Calculations on S migration by the vacancy mechanism in ZrSiO4 [I41/amd] (path: the lowest for long-range travel, on O's site, paired with a vacancy of O, charge +2) with r²SCAN (remark: not checked against measurements) yield a minimum eigenvalue of ΔPij = Pij(saddle) − ⟨Pij(ground state)⟩, averaged over orientations, P being the elastic dipole tensor (positive for expansion) of -9.4 eV, an intermediate principal value of the saddle-point elastic dipole tensor relative to the orientation-averaged ground state (positive = expansive) of 12.2 eV and a maximum eigenvalue of the elastic dipole difference P_saddle − ⟨Pgs⟩, with ⟨ ⟩ the average over orientations (positive = expansive) of 19.3 eV.
Calculations on Ge migration by the interstitial mechanism in Cu2O [Pn-3m] (path: the lowest for long-range travel, charge +2) with HSE (remark: a rival form or path lies close; not checked against measurements) yield a minimum eigenvalue of ΔPij = Pij(saddle) − ⟨Pij(ground state)⟩, averaged over orientations, P being the elastic dipole tensor (positive for expansion) of -5.4 eV, an intermediate principal value of the saddle-point elastic dipole tensor relative to the orientation-averaged ground state (positive = expansive) of -5.4 eV and a maximum eigenvalue of the elastic dipole difference P_saddle − ⟨Pgs⟩, with ⟨ ⟩ the average over orientations (positive = expansive) of -1.9 eV.
Calculations on N hopping between interstitial positions in cubic BAs [F-43m] (path: the lowest for long-range travel, charge +1) with GGA-PBEsol (remark: not checked against measurements) yield a minimum eigenvalue of ΔPij = Pij(saddle) − ⟨Pij(ground state)⟩, averaged over orientations, P being the elastic dipole tensor (positive for expansion) of -8.3 eV, an intermediate principal value of the saddle-point elastic dipole tensor relative to the orientation-averaged ground state (positive = expansive) of -4.4 eV and a maximum eigenvalue of the elastic dipole difference P_saddle − ⟨Pgs⟩, with ⟨ ⟩ the average over orientations (positive = expansive) of 8.5 eV.
With HSE, we obtain for Ar hopping between interstitial positions in zinc-blende GaP (path: the lowest for long-range travel, charge 0) (remark: not checked against measurements) a minimum eigenvalue of ΔPij = Pij(saddle) − ⟨Pij(ground state)⟩, averaged over orientations, P being the elastic dipole tensor (positive for expansion) of -4.3 eV, an intermediate principal value of the saddle-point elastic dipole tensor relative to the orientation-averaged ground state (positive = expansive) of -2.8 eV and a maximum eigenvalue of the elastic dipole difference P_saddle − ⟨Pgs⟩, with ⟨ ⟩ the average over orientations (positive = expansive) of 12.1 eV.
With r²SCAN, we obtain for Pd migration by the interstitial mechanism in rutile SnO2 [P42/mnm] (path: the lowest for long-range travel along one line, charge +2) (remark: not checked against measurements) a minimum eigenvalue of ΔPij = Pij(saddle) − ⟨Pij(ground state)⟩, averaged over orientations, P being the elastic dipole tensor (positive for expansion) of -2.5 eV, an intermediate principal value of the saddle-point elastic dipole tensor relative to the orientation-averaged ground state (positive = expansive) of 0.3 eV and a maximum eigenvalue of the elastic dipole difference P_saddle − ⟨Pgs⟩, with ⟨ ⟩ the average over orientations (positive = expansive) of 0.3 eV.
With GGA-PBEsol, we obtain for Ti hopping between interstitial positions in bixbyite Y2O3 (path: the lowest for long-range travel, charge +2) (remark: the supercell may bias an open shell's anisotropy; not checked against measurements) a minimum eigenvalue of ΔPij = Pij(saddle) − ⟨Pij(ground state)⟩, averaged over orientations, P being the elastic dipole tensor (positive for expansion) of -4.8 eV, an intermediate principal value of the saddle-point elastic dipole tensor relative to the orientation-averaged ground state (positive = expansive) of 5.5 eV and a maximum eigenvalue of the elastic dipole difference P_saddle − ⟨Pgs⟩, with ⟨ ⟩ the average over orientations (positive = expansive) of 10.3 eV.
With GGA-PBEsol, we obtain for the Zn–vacancy pair moving on the Sc sublattice in cubic Sc2O3 [Ia-3] (path: the lowest for long-range travel, charge -4) (remark: the pair may not be bound; a rival form or path lies close; not checked against measurements) a minimum eigenvalue of ΔPij = Pij(saddle) − ⟨Pij(ground state)⟩, averaged over orientations, P being the elastic dipole tensor (positive for expansion) of -7.1 eV, an intermediate principal value of the saddle-point elastic dipole tensor relative to the orientation-averaged ground state (positive = expansive) of 2.4 eV and a maximum eigenvalue of the elastic dipole difference P_saddle − ⟨Pgs⟩, with ⟨ ⟩ the average over orientations (positive = expansive) of 8.5 eV.
Calculations on the W–vacancy pair moving on the Ge sublattice in argutite (GeO2) (path: the lowest for long-range travel along one line, charge -2) with r²SCAN (remark: not checked against measurements) yield a minimum eigenvalue of ΔPij = Pij(saddle) − ⟨Pij(ground state)⟩, averaged over orientations, P being the elastic dipole tensor (positive for expansion) of 0.5 eV, an intermediate principal value of the saddle-point elastic dipole tensor relative to the orientation-averaged ground state (positive = expansive) of 7.2 eV and a maximum eigenvalue of the elastic dipole difference P_saddle − ⟨Pgs⟩, with ⟨ ⟩ the average over orientations (positive = expansive) of 28.5 eV.
Calculations on F hopping between interstitial positions in zinc-blende GaSb [F-43m] (path: the lowest for long-range travel, charge -1) with r²SCAN (remark: not checked against measurements) yield a minimum eigenvalue of ΔPij = Pij(saddle) − ⟨Pij(ground state)⟩, averaged over orientations, P being the elastic dipole tensor (positive for expansion) of -3.9 eV, an intermediate principal value of the saddle-point elastic dipole tensor relative to the orientation-averaged ground state (positive = expansive) of 2.4 eV and a maximum eigenvalue of the elastic dipole difference P_saddle − ⟨Pgs⟩, with ⟨ ⟩ the average over orientations (positive = expansive) of 2.4 eV.
Calculations on the F–vacancy pair moving on the N sublattice in rock-salt ZrN [Fm-3m] (path: the lowest for long-range travel) with r²SCAN (remark: not checked against measurements) yield a minimum eigenvalue of ΔPij = Pij(saddle) − ⟨Pij(ground state)⟩, averaged over orientations, P being the elastic dipole tensor (positive for expansion) of 3.6 eV, an intermediate principal value of the saddle-point elastic dipole tensor relative to the orientation-averaged ground state (positive = expansive) of 9.7 eV and a maximum eigenvalue of the elastic dipole difference P_saddle − ⟨Pgs⟩, with ⟨ ⟩ the average over orientations (positive = expansive) of 18.0 eV.
With r²SCAN, we obtain for the Be–vacancy pair moving on the Ca sublattice in α-CaF2 (path: the lowest for long-range travel, charge -2) (remark: not checked against measurements) a minimum eigenvalue of ΔPij = Pij(saddle) − ⟨Pij(ground state)⟩, averaged over orientations, P being the elastic dipole tensor (positive for expansion) of -3.8 eV, an intermediate principal value of the saddle-point elastic dipole tensor relative to the orientation-averaged ground state (positive = expansive) of 4.9 eV and a maximum eigenvalue of the elastic dipole difference P_saddle − ⟨Pgs⟩, with ⟨ ⟩ the average over orientations (positive = expansive) of 13.1 eV.
With HSE, we obtain for the Sc–vacancy pair moving on the La sublattice in A-La2O3 (path: the lowest for long-range travel within one plane, charge -3) (remark: a rival form or path lies close; not checked against measurements) a minimum eigenvalue of ΔPij = Pij(saddle) − ⟨Pij(ground state)⟩, averaged over orientations, P being the elastic dipole tensor (positive for expansion) of -2.8 eV, an intermediate principal value of the saddle-point elastic dipole tensor relative to the orientation-averaged ground state (positive = expansive) of 2.4 eV and a maximum eigenvalue of the elastic dipole difference P_saddle − ⟨Pgs⟩, with ⟨ ⟩ the average over orientations (positive = expansive) of 20.3 eV.